Simulation summary

AlGa3SSeTe2, two-dimensional (2D) nanosheet | DFT-PBEsol | ΔE_mix vs. isostructural 2D Al4Te2SeS and 2D Ga4Te2SeS -24.70 meV per atom
Al2Ga2SSeTe2, two-dimensional (2D) nanosheet | PET-OMAD-S+D3(BJ) (machine-learned potential) | ΔE_mix vs. isostructural 2D Al4Te2SeS and 2D Ga4Te2SeS -19.11 meV per atom
Al3GaSSeTe2, two-dimensional (2D) nanosheet | DFT-PBEsol | ΔE_mix vs. isostructural 2D Al4Te2SeS and 2D Ga4Te2SeS 11.59 meV per atom